Compound & System & Method & Remark & log10 of the surface reaction rate constant in s⁻¹, starting from the adsorbed state, at 800 °C & log10 of the surface reaction rate constant in s⁻¹, starting from the adsorbed state, at 1000 °C \\
\hline
clean Si(001)-2×1 & reaction SiH3CH3(g) → SiH2CH3* + H* (dissociative adsorption) at the two atoms of one dimer (bare Si and bare Si), 2.36 nm² cell & transition-state theory on HSE06-D3(BJ)//r2SCAN+rVV10 & r2SCAN+rVV10 missed its lab check on barriers & 10.7 & 11.0 \\